We ran r²SCAN + Landauer transport on the Si-terminated fluorite CoSi2(111) / 7 atomic planes of Ta-terminated rock-salt TaN(111) / Si-terminated fluorite CoSi2(111) junction (bottom layer first, near-coincidence cell with 9, 13 and 9 surface unit cells, strain no more than 0.4%, twist angles between neighbouring crystals' close-packed directions θ1 = 14°, θ2 = 14°, parallel lead orientations (no twin)) (remark: this method missed its lab check on sharp joins of pure metals; an idealized interface; a lower structure may exist) and found that its ASR (area-specific resistance) is 6.05 fΩ m², its average reflection probability R is 83.4 % and its ballistic Landauer conductance per unit area is 0.1377 ×10¹⁵ S/m². When tetragonal (P42/nmc) Hf0.5Zr0.5O2 doped with 6.25 at.% Ce (cation basis) (polar-phase (111) in-plane lattice, ε∥ = 0%, this phase in its lowest-energy epitaxial orientation, single quasirandom Hf15Zr15Ce2O64 supercell) is calculated with r²SCAN (remark: not checked against measurements), the smallest pseudocubic lattice constant is 5.096 Å, the intermediate pseudocubic lattice constant is 5.103 Å and the max(apc, bpc, cpc) is 5.239 Å. We ran PBEsol on the antipolar Pbca phase of ZrO2 with 9.38% Ge substitution on the cation sublattice (cell and ions relaxed to zero stress, single Zr29Ge3O64 SQS cell) (remark: not checked against measurements) and found that its smallest pseudocubic lattice constant is 5.002 Å, its intermediate pseudocubic lattice constant is 5.061 Å and its max(apc, bpc, cpc) is 5.216 Å. We ran HSE06 on r²SCAN geometries on an O atom (bonded to 2 In and 1 Zn at 1.95 to 2.07 Å) in underdense amorphous InGaZnO4 of density 5.24 g/cm³ (no defects, quench #1) (remark: such values missed their lab check; a learned potential made the glass) and found that its ¹⁷O quadrupolar coupling constant C_Q is 5.29 MHz. We ran HSE06 on r²SCAN geometries on Mo-doped β-Ga2O3 (C2/m, 4.17% of Ga sites substituted, 1.6×10²¹ cm⁻³) (periodically repeated neutral dopants, site with 6 O neighbors, r2SCAN lattice constants of the pristine host, no SOC) (remark: not checked against measurements) and found that its theoretical mean energy of the lowest majority-spin impurity band in the gap (above the valence band edge) is 2.36 eV, its theoretical bottom of the lowest majority-spin impurity band in the gap (above the valence band edge) is 2.33 eV, its theoretical top of the lowest majority-spin impurity band in the gap (above the valence band edge) is 2.39 eV, its fractional occupation of the lowest-energy majority-spin impurity band in the gap is 100 %, its share on Mo of the lowest majority-spin impurity band in the gap is 81 % and its share on Mo's neighbors of the lowest majority-spin impurity band in the gap is 10 %. We ran optB88-vdW//rev-vdW-DF2 on PH3* -> PH2* + H* on δ-Ni2Si(100) with Ni termination, in the b < a < c setting (remark: the same calculation in rev-vdW-DF2 missed its lab check) and found that its activation energy (Ea) relative to the adsorbed reactant state is 0.23 eV and its ETS − E(gas-phase reactant) is -1.28 eV. We ran HSE06 on r²SCAN+rVV10 geometries on layered hexagonal (held flat) GaN with Gd on 8.33% of the cation sites (clamped to the wurtzite phase's (0001) plane at -3% biaxial strain, one quasi-random Ga44Gd4N48 cell) (remark: this method missed its lab check; 4f levels left out) and found that its theoretical bandgap energy (counting any defect levels) is 2.40 eV. We ran RPBE on r²SCAN geometries on shear displacement of 1/6[11-2] across the (111) slip plane in ruthenium (No. 225) (εzz = +3% (z ∥ plane normal), enthalpy at the corresponding fixed σzz) (remark: not checked against measurements) and found that its unstable stacking fault energy γ_usf with relaxation only normal to the slip plane is 418 mJ/m² and its generalised stacking fault energy at complete slip, with relaxation restricted to the normal direction is -349 mJ/m². When an isolated pair of neutral Cr and Mn atoms (lowest electronic state found, classical scattering by the repulsive part of the potential, by centre-of-mass energy) is calculated with scalar-relativistic LDA (remark: not checked against measurements), the σMT(E = 100 eV) is 2.74 Å², the σMT(E = 300 eV) is 1.75 Å², the σMT(E = 1000 eV) is 0.986 Å² and the σMT(E = 3000 eV) is 0.508 Å². When the Zn–H complex (Zn_Si–H_i) in diamond cubic silicon (charge 0, spin 1/2, about C1 symmetry, nucleus: Si with 3 Si at 2.32 to 2.36 Å and 1 Zn at 2.37 Å, 4.0 Å from the atom with the most spin) is calculated with r²SCAN on HSE06 geometries (remark: probably depends on the cell's size), the ∫(ρ↑ − ρ↓) dV over the atom's Voronoi cell is 0.104 electrons. We ran r²SCAN on 3C-SiC (F-43m) with Al on 1.56% of the Si sites (7.6×10²⁰ cm⁻³) (periodic array of neutral dopants, at the undoped r2SCAN lattice, no spin-orbit coupling) (remark: the same calculation in HSE06 missed its lab check) and found that its theoretical energy gap change due to doping, between the band edges of host character is -0.030 eV. We ran HSE06 ΔSCF on r²SCAN+rVV10 geometries on a Ru atom (bonded to 10 C, and to Al of the surface) of intact adsorbed RuCp2 on clean α-Al2O3(0001) slab (areal coverage of 0.73 per square nanometer) (remark: its lab check passed, but had no case like this; its calibration, in a metal, may not carry over; less sure for a transition metal in a compound) and found that its Ru 3d5/2 core-level binding energy (CLBE, from the surface's pre-adsorption vacuum level, aligned to one measured peak) is 286.28 eV. When Nb5Si3 (I4/mcm) (r2SCAN structure) is calculated with LAK, the Sharvin conductance per unit area through the (001) plane is 0.431 ×10¹⁵ S/m², the Sharvin conductance per unit area through the (100) plane is 0.412 ×10¹⁵ S/m², the Sharvin conductance per unit area through the (110) plane is 0.419 ×10¹⁵ S/m², the Sharvin conductance per unit area through the (101) plane is 0.420 ×10¹⁵ S/m² and the Sharvin conductance per unit area through the (111) plane is 0.420 ×10¹⁵ S/m². When one Cl atom replacing one O atom in amorphous In-Ga-Zn oxide (In:Ga:Zn atomic ratio 2:3:1) (O site originally coordinated by two Ga (1.88, 2.02 Å), one Zn (2.12 Å) and one In (2.22 Å)) is calculated with HSE06 (relaxed in HSE06) (remark: a learned potential made the glass; not checked against measurements; one site in one model), the energy change on filling the oxygen vacancy from ½Cl2 (charge 0 before and +1 after, Fermi level at the conduction band edge, negative if favourable) is -1.40 eV and the energy change on filling the oxygen vacancy from ½Cl2 (charge +2 before and +1 after, Fermi level at the conduction band edge, negative if favourable) is -1.08 eV. When F migration by the interstitial mechanism in W (Pm-3n) is calculated with PBEsol + harmonic transition-state theory on rescaled r²SCAN geometries and vibrations (remark: not checked against measurements), the log₁₀[D(100 °C)/(m² s⁻¹)] is -15.1, the log₁₀[D(400 °C)/(m² s⁻¹)] is -11.4, the log₁₀[D(800 °C)/(m² s⁻¹)] is -9.6, the Arrhenius activation energy Ea of diffusion at 400 °C is 0.62 eV and the log10 of the diffusion pre-exponential factor D0 (m²/s) at 400 °C is -6.7. We ran harmonic transition-state theory on RPBE//rev-vdW-DF2 on Mo(NH)(CO)* → MoN(CO)* + H* on the Mo/N-terminated β-Mo2N(001) surface and found that its log10(k1/s⁻¹), forward step, T = 200 °C is 1.1, its log10(k1/s⁻¹), forward step, T = 300 °C is 3.2, its log10(k1/s⁻¹), forward step, T = 400 °C is 4.8 and its lg(k_rev/s⁻¹) at 300 °C, site-normalised, unit coverages is 1.2.